gas-phase dissociative electron attachment e⁻ + Mo(EtCp)(CO)2 → Mo(CO)2 + EtCp⁻ / PBE0-D3(BJ)//ωB97X-D3(BJ) (remark: not checked against measurements; a ground state's spin is unsure) / thermochemical threshold E_th(0 K): 2.70 eV
gas-phase dissociative electron attachment e⁻ + AlH(NEtMe) → AlH⁻ + NEtMe / B2GP-PLYP-D3(BJ)//ωB97X-D3(BJ) (remark: not checked against measurements) / thermochemical threshold E_th(0 K): 2.39 eV
IrCp adsorbed on Ir(111) / rev-vdW-DF2 / net adsorbate charge (Bader partitioning of the electron density): 0.28 e / ΔWF on adsorption, 1.03 nm² per adsorbate: -1.30 eV / highest harmonic wavenumber of the adsorbate: 3162 cm-1
N(CH3)2-covered Si-terminated ZrSi2(021) (c < a < b setting), supercell area of 0.92 nm² / r2SCAN+rVV10//rev-vdW-DF2 (remark: not checked against measurements; the surface itself rearranges; a forced packing, past saturation; may be far too high, as forms that rebuild the surface were set aside) / adsorbate formation energy, averaged over all adsorbates at 7.6/nm², with respect to CH4(g), NH3(g) and H2(g): 2.59 eV
β-Si3N4 (P6_3/m), C incorporated on the N sublattice (CN), charge -1, on the N site with 3 Si at 1.73 to 1.74 Å, atom: N with 3 Si at 1.71 to 1.75 Å, 2.8 Å from the defect / r2SCAN ΔSCF (remark: such values missed their lab check) / N 1s core-level shift relative to the same site in the perfect crystal: -0.78 eV / N 1s XPS chemical shift vs. the mean of all nitrogen sites in the defect-free crystal: -1.08 eV / initial-state N 1s binding-energy shift with respect to the corresponding site in the pristine crystal: -0.74 eV / final-state relaxation contribution to the N 1s BE shift from the perfect-lattice value at the same site: -0.04 eV
4H-SiC(0001) passivated with hydrogen except at the sites involved, reaction SiH3* + H* → SiH2* + H2(g) (elimination from an adsorbed fragment; the group's H leaves with the other site's H, and its Si atom bonds to that site) at two neighbouring top atoms (Si-SiH3 and Si-H), cell area 0.98 nm² / transition-state theory on HSE06-D3(BJ)//r2SCAN+rVV10 with a ωB97M-V cluster correction (remark: not checked against measurements) / decadic logarithm of the unimolecular rate constant in s⁻¹ for barrier crossing at 1100 °C: 0.8 / decadic logarithm of the unimolecular rate constant in s⁻¹ for barrier crossing at 1350 °C: 2.7 / decadic logarithm of the unimolecular rate constant in s⁻¹ for barrier crossing at 1600 °C: 4.0
amorphous InGaZnO4 generated with a cooling rate of 3 K/ps, Zn atom (bonded to 3 O and 1 H; to 4 O without the defect; 1.72 Å from the defect) at an O vacancy holding one H (charge +1; as H on metal; the missing O was bonded to 2 Ga and 1 Zn; nearest metals Ga at 1.7 Å, Zn at 1.8 Å, Ga at 2.1 Å, Zn at 3.6 Å and In at 3.6 Å) / r2SCAN (remark: such values missed their lab check; a learned potential made the glass; includes a lasting rearrangement of the glass) / ⁶⁷Zn C_Q: 24.0 MHz / asymmetry parameter η of the electric field gradient tensor: 0.54
Ni2Al3 (P-3m1), (01-11) surface, outer planes as cut: Ni/Al/Ni/Al at depths of 0.0/0.5/1.1/1.4 Å, axes: 4.0 × 4.0 × 4.9 Å / optB88-vdW//rev-vdW-DF2 (remark: not checked against measurements) / electron work function: 4.70 eV
amorphous In-Ga-Zn oxide (In:Ga:Zn = 2:1:1), O atom (bonded to 3 In and 1 Ga; 2.90 Å from the defect) at interstitial H (charge +1; as a hydroxyl; nearest metals Zn at 2.3 Å, In at 2.6 Å, In at 2.7 Å, In at 2.9 Å and In at 2.9 Å) / r2SCAN (remark: not checked against measurements; a learned potential made the glass; without the cell's charged background, about 0.2 eV higher per unit of positive charge; with the core hole its sign may differ) / initial-state contribution to the O 1s binding energy shift from the average over O atoms in the defect-free film: 0.40 eV / O 1s binding energy shift without final-state effects, relative to the same atom in the absence of the defect: 0.19 eV
Σ39 (752)[-111] symmetric tilt grain boundary in bcc Nb / r2SCAN / nearest-neighbor Nb-Nb distance (shortest): 2.52 Å
bond-breaking step that turns adsorbed AlH3 into adsorbed AlH2 plus hydrogen adatom on Al/Co-terminated CoAl(110) / rev-vdW-DF2 / breaking Al-H bond distance at the TS: 2.23 Å / magnitude of the imaginary vibrational wavenumber at the saddle point, slab kept rigid: 334 cm-1 / net adsorbate charge at the transition state from Bader analysis: 0.41 e / zero-point vibrational energy correction to the forward reaction barrier: -0.03 eV
NH2O⁻-induced Si–Si cleavage of Si(SiH3)(OH)2-SiH3 in water (cluster model for Si), 3 additional explicit H₂O, etchant at 1 mol L⁻¹, associative reaction path / DLPNO-CCSD(T)/CBS//B3LYP-D4 plus ωB97M-V/SMD solvation (remark: this method missed its lab check) / Δ‡G at 25 °C (greatest increase from the reactants or any preceding local minimum): 37.1 kJ mol⁻¹ / base-10 logarithm of the per-bond Eyring rate in s⁻¹ at 25 °C and an etchant concentration of 1 mol L⁻¹: 6.3
Si-doped 180° (110) domain wall (Si on the Hf site) in the polar orthorhombic Pca2_1 phase of Hf0.5Zr0.5O2, with the tetragonal pattern reversed and the polar layers in register, cations ordered in planes that alternate along c, charge 0, defect at (0.5, 0.5, 0) of the non-polar parent's cell, one defect per 74 Å² of wall, wall moving with oxygen crossing the cation plane / r2SCAN on r2SCAN+rVV10 geometries (remark: not checked against measurements; depends on the cell's width; a well on the path isn't counted) / domain-wall step barrier through the defect, easier direction: 0.424 eV / domain-wall step barrier through the defect, harder direction: 0.662 eV / overall barrier to wall passage through the defect, lower-barrier direction: 0.681 eV / overall DW propagation barrier across the defect site (harder direction): 1.060 eV
diamond cubic Si, substitutional Pt atom complexed with a substitutional B atom (PtSi–BSi), defect charge +1, point group C3v / PBEsol at r2SCAN's lattice / average B–Si bond length (3 bonds of the defect B, 64-site supercell, single k-point): 2.075 Å
MoSi2 (I4/mmm), free-standing (101) slab, 1.19 nm thick,, [1-1-1] transport at 300 K, 12 atomic layers, two Si-terminated surfaces with an as-cut outer Si–Mo interlayer distance of 0.99 Å / PBEsol + non-self-consistent spin-orbit coupling on rescaled r2SCAN geometries (remark: not checked against measurements) / ballistic electrical conductance per unit width with a rigid -0.2 eV shift of the Fermi level: 6.46 G₀/nm / ballistic electrical conductance per unit width with a rigid -0.1 eV shift of the Fermi level: 6.66 G₀/nm / ballistic electrical conductance per unit width with a rigid +0.1 eV shift of the Fermi level: 5.82 G₀/nm / ballistic electrical conductance per unit width with a rigid +0.2 eV shift of the Fermi level: 4.71 G₀/nm
gas-phase ion-pair formation e⁻ + GaMe(iBu) → GaMe⁺ + iBu⁻ + e⁻ / PBE0-D3(BJ)//ωB97X-D3(BJ) (remark: not checked against measurements) / thermochemical threshold E_th(0 K): 9.10 eV
a 6-atom Pt cluster on bare wurtzite ZnO(10-10), lowest heaped or upright form / r2SCAN+rVV10 / d_min(Pt-Pt) in the cluster: 2.45 Å / d_min to surface O: 2.09 Å / q_B(cluster): -0.10 e / net Hirshfeld spin moment of the cluster: 0.0 μ_B / E_adh, frozen free-cluster reference (positive = bound): 9.10 eV
amorphous In-Ga-Zn oxide (In:Ga:Zn = 1:3:6), In atom (neighbours O at 2.10, 2.12, 2.16, 2.19 and 2.35 Å; nearest metal Ga at 2.87 Å; 3.74 Å from the defect) at an O vacancy (charge +2; the missing O was bonded to 2 Ga and 1 Zn; nearest metals Ga at 1.8 Å, Zn at 2.0 Å, Ga at 2.7 Å, Zn at 3.0 Å and Zn at 3.5 Å) / LAK ΔSCF on r2SCAN geometries (remark: not checked against measurements; a learned potential made the glass; includes a lasting rearrangement of the glass; without the cell's charged background, about 0.2 eV higher per unit of positive charge) / ΔBE(In 3d) relative to the In mean in the defect-free film: 0.55 eV
O vacancy holding one H in amorphous In-Zn oxide (In:Zn = 2:1), defect of charge 0, H–Zn/In/In bond distances 1.77/2.02/2.14 Å, distance from H to the closest O atom 2.35 Å / r2SCAN (remark: a learned potential made the glass) / Q_B(H): -0.48 e
structural model 4 of SiO2 on (001)-oriented Si, Si dangling bond (backed by three Si, a centre of the Pb family) (charge -1; 1.1 Å into the Si from the interface; nearest its centre are Si at 0.0 Å, Si at 2.3 Å and Si at 2.3 Å) in a stack / PBEsol on HSE06 geometries (remark: atoms' shifts narrowly missed their lab check; one small model of the interface) / initial-state shift in the 2p binding energy of one silicon atom caused by the defect centered 4.0 Å away: -0.41 eV / initial-state shift in the 2p binding energy of one silicon atom caused by the defect centered 4.1 Å away: -0.43 eV
gas-phase reaction CdMe2 + HF → CdMeF + CH4 / transition-state theory on r2SCAN-D4//PBE0-D3(BJ) (remark: not checked against measurements; the barrier from the reactants' complex may be much higher) / log10 of the reaction frequency per molecule (s⁻¹) in 100 Pa of co-reactant at 200 °C: 2.2 / log10 of the reaction frequency per molecule (s⁻¹) in 100 Pa of co-reactant at 300 °C: 2.5 / log10 of the reaction frequency per molecule (s⁻¹) in 100 Pa of co-reactant at 400 °C: 2.8
cyclic adsorbate cyclo[CH(CH3)CH2CH2CH2CH2CH2] on a Mo(110) slab / optB88-vdW//rev-vdW-DF2 (remark: the same calculation in rev-vdW-DF2 missed its lab check) / adsorption energy (negative values indicate binding): -0.85 eV / formation energy referenced to gas-phase CH4 and H2: 3.51 eV
HfO2(-111) (monoclinic, hydroxylated, 2.3 terminal OH nm⁻² + 2.3 bridging OH nm⁻²), surface O atom (bonded to H, O and Hf; donating an H bond to F; 0.2 Å below the adsorbate-free surface's top heavy atom) beside reacted XeF2 (split into Xe (on Hf) and 2 × F (on Hf)), adsorbed at a surface density of 0.76 × 10¹⁴ per cm² / PBEsol ΔSCF on r2SCAN+rVV10 geometries (remark: its lab check passed, but had no case like this; other products may be lower; less sure, as electrons probably drifted into a level that the hole pulls down) / O 1s binding energy (referenced to the vacuum level of the adsorbate-free surface, calibrated to one measured line): 538.86 eV / E_B(O 1s) − E_B(substrate O 1s): 3.51 eV
non-crystalline In–Ga–Zn oxide with [In]:[Ga]:[Zn] = 4:2:3, O atom (bonded to 2 In and 1 Ga at 1.91 to 2.16 Å), quenched structure 4, no defects / r2SCAN (remark: such values missed their lab check; a learned potential made the glass) / NQCC C_Q for ¹⁷O: 3.86 MHz / asymmetry parameter η of the electric field gradient tensor: 0.37
the reaction Si2H6* → 2 SiH3* on Si-terminated PtSi(011) (axes b < a < c) / optB88-vdW//rev-vdW-DF2 (remark: the same calculation in rev-vdW-DF2 missed its lab check) / forward barrier E_a,fwd, referenced to the adsorbed reactant: 0.64 eV / E_TS relative to the gas-phase reactant: 0.20 eV
zinc- and titanium-codoped wurtzite GaN, with 8.33% and 8.33% of cation sites occupied, respectively, (0001) thin film under -2% biaxial strain, one quasirandom Ga40Zn4Ti4N48 supercell / r2SCAN+rVV10 (remark: not checked against measurements) / static dielectric constant perpendicular to c at fixed strain: 9.95 / ε_33^S (static): 11.80
gas-phase dissociation Sb(vinyl) → Sb + C2H3 / PBE0-D3(BJ)//ωB97X-D3(BJ) (remark: not checked against measurements) / bond dissociation energy (BDE) at 0 K: 2.51 eV
wurtzite GaN (P63mc), B on N's site, charge +4, B relaxed off the site, like an interstitial beside a vacancy, no free-carrier scattering, 1e20 defects/cm³ / HSE06 (partly with r2SCAN force constants) + T-matrix and Boltzmann transport (remark: the same calculation in r2SCAN missed its lab check on dopants that give free carriers; the defect's scattering is probably a little low; from a small supercell, whose images affect the defect strongly; the force constants are rough) / in-plane (⊥ c) lattice thermal conductivity at 300 K: 56.5 W/m·K / lattice contribution to the thermal conductivity in the c direction at 300 K: 53.7 W/m·K
single platinum adatom on the (111) surface of TiN with a full monolayer of oxygen where the next nitrogen layer would be / r2SCAN+rVV10 (remark: the adatom is metastable, as it's lower once it enters or rearranges the surface; an idealized termination) / shortest distance to an O atom at the most stable adsorption site: 1.97 Å / adatom z coordinate at its ground-state site, with the clean surface's topmost atom at z = 0: 0.93 Å / q_Bader at the most stable adsorption site: 0.19 e / magnitude of the adatom's Hirshfeld magnetic moment (spin only) at the lowest-energy site: 0.00 μ_B
CaCd2 (P63/mmc) / r2SCAN / lattice parameter a: 5.994 Å / lattice parameter c: 9.606 Å; vs measured: a = 5.993, c = 9.654 Å (C14)
reaction of H2O2 with YCl2(H2O)–OY(OH)2(H2O) (model compound for Y2O3) in water that cleaves the Y–O linkage but not the reagent's O–O bond, pathway with the entering group first bound to the metal, at 1 M etchant with 3 more explicit waters / r2SCAN-D4/SMD//B3LYP-D4 (remark: this method missed its lab check; includes the metal's uptake of water; the metal may hold too few waters; forms with a further bridge, which can be much lower, were left out) / Gibbs free energy change at 25 °C on going from the separated reactants to transition state 4 (breaking of the Y-O bond): -63.7 kJ mol⁻¹ / Gibbs free energy change from the separated reactants to the product complex at 25 °C: -77.2 kJ mol⁻¹
non-crystalline In–Ga–Zn oxide with [In]:[Ga]:[Zn] = 4:1:1, O atom (bonded to 2 In, 1 Ga and 1 Zn at 1.96 to 2.10 Å), quenched structure 4, no defects / HSE06 on r2SCAN geometries (remark: such values missed their lab check; a learned potential made the glass) / NQCC C_Q for ¹⁷O: -2.40 MHz